First-principles data

antipolar orthorhombic (Pbca) HfO2 with Sc on 6.25% of cation sites, compensating vacancies on 1.56% and uncompensated vacancies on 1.56% of O sites, stress-free, one quasi-random Hf30Sc2O62 cell | HSE06 on r²SCAN+rVV10 geometries (remark: not checked against measurements) | relative energy (polar Pca2_1 phase = 0): -7.6 meV per formula unit
tetragonal (P42/nmc) ZrO2 with C on 3.12% of the cation sites, stress-free, one quasi-random Zr31CO64 cell | PBEsol (remark: the same calculation in r2SCAN+rVV10 missed its lab check) | relative energy (polar Pca2_1 phase = 0): 24.0 meV per formula unit
Sc-doped monoclinic ZrO2 (P21/c) with 6.25% of cation sites doped, charge-compensating O vacancies on 1.56% of O sites and uncompensated O vacancies on a further 1.56%, stress-free, one quasi-random Zr30Sc2O62 cell | r²SCAN (remark: not checked against measurements) | relative energy (polar Pca2_1 phase = 0): -44.3 meV per formula unit
antipolar Pbca polymorph of ZrO2 co-substituted with gadolinium (12.5% of metal sites) and titanium (6.25% of metal sites) and compensated by oxygen vacancies (3.12% of oxygen sites), stress-free, one quasi-random Zr26Gd4Ti2O62 cell | r²SCAN (remark: not checked against measurements; the polar phase is strongly distorted) | relative energy (polar Pca2_1 phase = 0): 1.6 meV per formula unit
t-phase Hf0.5Zr0.5O2 (P42/nmc) with 12.5% La (cation-site basis) and 3.12% compensating O vacancies (O-site basis), stress-free, one quasi-random Hf14Zr14La4O62 cell | r²SCAN (remark: the same calculation in r2SCAN+rVV10 missed its lab check; the tetragonal cell is distorted, and is tetragonal only on average) | relative energy (polar Pca2_1 phase = 0): -25.2 meV per formula unit
antipolar orthorhombic (Pbca) Hf0.5Zr0.5O2 with Te on 12.5% of the cation sites, stress-free, one quasi-random Hf14Zr14Te4O64 cell | PBEsol (remark: not checked against measurements) | relative energy (polar Pca2_1 phase = 0): 4.9 meV per formula unit
tetragonal (P42/nmc) ZrO2 with Gd on 3.12% of the cation sites and F on 1.56% of the anion sites, stress-free, one quasi-random Zr31GdO63F cell | PBEsol (remark: the same calculation in r2SCAN+rVV10 missed its lab check) | relative energy (polar Pca2_1 phase = 0): 26.8 meV per formula unit
antipolar orthorhombic (Pbca) ZrO2 with Ge on 12.5% of the cation sites, with the dopants filling adjacent cation planes in turn, normal to the polar phase's a axis, stress-free, Zr28Ge4O64 cell | r²SCAN (remark: not checked against measurements) | relative energy (polar Pca2_1 phase = 0): 35.3 meV per formula unit
P42/nmc tetragonal HfO2 containing 12.5% scandium and 12.5% niobium on the metal sites, stress-free, one quasi-random Hf24Sc4Nb4O64 cell | r²SCAN+rVV10 (remark: this method missed its lab check) | relative energy (polar Pca2_1 phase = 0): 59.0 meV per formula unit
monoclinic HfO2 of space group P21/c doped with Nb at a 12.5% cation-site fraction and N at a 6.25% anion-site fraction, stress-free, one quasi-random Hf28Nb4O60N4 cell | r²SCAN (remark: not checked against measurements) | relative energy (polar Pca2_1 phase = 0): -72.4 meV per formula unit
t-phase ZrO2 (P42/nmc) with 9.38% Zn (cation-site basis) and 4.69% compensating O vacancies (O-site basis), stress-free, one quasi-random Zr29Zn3O61 cell | LDA (remark: the same calculation in r2SCAN+rVV10 missed its lab check; the tetragonal cell is distorted, and is tetragonal only on average) | relative energy (polar Pca2_1 phase = 0): -62.3 meV per formula unit
non-polar orthorhombic HfO2 (space group Pbcn) doped with 6.25 cat.% Al and charge-balanced by oxygen vacancies on 1.56% of oxygen sites, stress-free, one quasi-random Hf30Al2O63 cell | r²SCAN+rVV10 (remark: not checked against measurements) | relative energy (polar Pca2_1 phase = 0): 53.8 meV per formula unit
(La, Sc)-codoped Pbcn HfO2 with 6.25% La and 6.25% Sc on the cation sublattice and 3.12% compensating vacancies on the O sublattice, stress-free, one quasi-random Hf28La2Sc2O62 cell | PBEsol (remark: not checked against measurements) | relative energy (polar Pca2_1 phase = 0): 68.7 meV per formula unit
monoclinic (P21/c) Hf0.5Zr0.5O2 with W on 12.5% of the cation sites and compensating vacancies on 6.25% of the cation sites, stress-free, one quasi-random Zr14Hf12W4O64 cell | r²SCAN (remark: not checked against measurements; the polar phase is strongly distorted) | relative energy (polar Pca2_1 phase = 0): -56.8 meV per formula unit
(Gd, Ta):ZrO2, antipolar orthorhombic Pbca, Gd/(all cations) = 3.12%, Ta/(all cations) = 3.12%, stress-free, one quasi-random Zr30GdTaO64 cell | r²SCAN (remark: not checked against measurements) | relative energy (polar Pca2_1 phase = 0): -10.3 meV per formula unit
antipolar orthorhombic (Pbca) HfO2 with Bi on 12.5% of the cation sites and compensating vacancies on 3.12% of the O sites, stress-free, one quasi-random Hf28Bi4O62 cell | PBEsol (remark: not checked against measurements) | relative energy (polar Pca2_1 phase = 0): 0.5 meV per formula unit
non-polar orthorhombic (Pbcn) HfO2 with Y on 6.25% of the cation sites, compensating vacancies on 1.56% of the O sites and uncompensated vacancies on 3.12% of the O sites, stress-free, one quasi-random Hf30Y2O61 cell | HSE06 on r²SCAN+rVV10 geometries (remark: not checked against measurements; an electronic state is unsure) | relative energy (polar Pca2_1 phase = 0): 35.7 meV per formula unit
Ce-doped orthorhombic Pbcn Hf0.5Zr0.5O2 with 3.12% of cation sites doped, stress-free, one quasi-random Zr16Hf15CeO64 cell | r²SCAN (remark: not checked against measurements) | relative energy (polar Pca2_1 phase = 0): 47.0 meV per formula unit
antipolar orthorhombic Pbca Hf0.5Zr0.5O2 with an aluminum cation fraction of 18.8% and a compensating oxygen-vacancy concentration of 4.69% of O sites, stress-free, one quasi-random Hf13Zr13Al6O61 cell | HSE06 on r²SCAN+rVV10 geometries (remark: not checked against measurements) | relative energy (polar Pca2_1 phase = 0): 7.5 meV per formula unit
monoclinic (P21/c) ZrO2 with Gd on 3.12% of the cation sites and Nb on 3.12% of the cation sites, stress-free, one quasi-random Zr30GdNbO64 cell | PBEsol (remark: not checked against measurements) | relative energy (polar Pca2_1 phase = 0): -48.4 meV per formula unit
antipolar orthorhombic Pbca ZrO2 with a cadmium cation fraction of 3.12% and a compensating oxygen-vacancy concentration of 1.56% of O sites, stress-free, one quasi-random Zr31CdO63 cell | r²SCAN+rVV10 (remark: not checked against measurements) | relative energy (polar Pca2_1 phase = 0): -12.2 meV per formula unit
t-phase Hf0.5Zr0.5O2 (P42/nmc) with 6.25% Gd (cation-site basis) and 1.56% compensating O vacancies (O-site basis), stress-free, one quasi-random Hf15Zr15Gd2O63 cell | r²SCAN (remark: the same calculation in r2SCAN+rVV10 missed its lab check; the tetragonal cell has distorted in this method) | relative energy (polar Pca2_1 phase = 0): 18.5 meV per formula unit
monoclinic (P21/c) HfO2 with Gd on 6.25% of the cation sites, Ce on 3.12% of the cation sites and compensating vacancies on 1.56% of the O sites, stress-free, one quasi-random Hf29Gd2CeO63 cell | r²SCAN+rVV10 (remark: not checked against measurements) | relative energy (polar Pca2_1 phase = 0): -21.0 meV per formula unit
antipolar orthorhombic Pbca HfO2 with a neodymium cation fraction of 18.8% and a compensating oxygen-vacancy concentration of 4.69% of O sites, stress-free, one quasi-random Hf26Nd6O61 cell | PBEsol (remark: not checked against measurements; the polar phase is strongly distorted; the antipolar phase is strongly distorted) | relative energy (polar Pca2_1 phase = 0): 1.6 meV per formula unit
monoclinic HfO2 of space group P21/c doped with La at a 3.12% cation-site fraction and F at a 1.56% anion-site fraction, stress-free, one quasi-random Hf31LaO63F cell | r²SCAN+rVV10 (remark: not checked against measurements) | relative energy (polar Pca2_1 phase = 0): -35.6 meV per formula unit
tetragonal (P42/nmc) Hf0.5Zr0.5O2 with Al on 12.5% of the cation sites and compensating vacancies on 3.12% of the O sites, stress-free, one quasi-random Hf14Zr14Al4O62 cell | r²SCAN+rVV10 (remark: this method missed its lab check; the polar phase is strongly distorted; a more distorted form of the stress-free polar phase is lower; the tetragonal cell is distorted, and is tetragonal only on average) | relative energy (polar Pca2_1 phase = 0): -59.7 meV per formula unit
antipolar orthorhombic Pbca ZrO2 with a lead cation fraction of 3.12% and a compensating oxygen-vacancy concentration of 1.56% of O sites, stress-free, one quasi-random Zr31PbO63 cell | r²SCAN+rVV10 (remark: not checked against measurements) | relative energy (polar Pca2_1 phase = 0): -10.6 meV per formula unit
non-polar orthorhombic (Pbcn) HfO2 with Cd on 3.12% of the cation sites and compensating vacancies on 1.56% of the O sites, stress-free, one quasi-random Hf31CdO63 cell | PBEsol (remark: not checked against measurements) | relative energy (polar Pca2_1 phase = 0): 79.5 meV per formula unit
tetragonal (P42/nmc) Hf0.25Zr0.75O2 with uncompensated vacancies on 6.25% of the O sites, stress-free, one quasi-random Zr24Hf8O60 cell | PBEsol (remark: the same calculation in r2SCAN+rVV10 missed its lab check) | relative energy (polar Pca2_1 phase = 0): 27.3 meV per formula unit
monoclinic (P21/c) HfO2 with Mg on 6.25% of the cation sites and compensating vacancies on 3.12% of the O sites, stress-free, one quasi-random Hf30Mg2O62 cell | PBEsol (remark: not checked against measurements) | relative energy (polar Pca2_1 phase = 0): -60.7 meV per formula unit
tetragonal HfO2:Ce (P42/nmc, Ce at 9.38% of cations), stress-free, one quasi-random Hf29Ce3O64 cell | PBEsol (remark: the same calculation in r2SCAN+rVV10 missed its lab check) | relative energy (polar Pca2_1 phase = 0): 49.2 meV per formula unit
HfO2 with the monoclinic P21/c structure and dual cation substitution by Y (12.5%) and Ta (12.5%), stress-free, one quasi-random Hf24Y4Ta4O64 cell | LDA (remark: not checked against measurements) | relative energy (polar Pca2_1 phase = 0): -31.2 meV per formula unit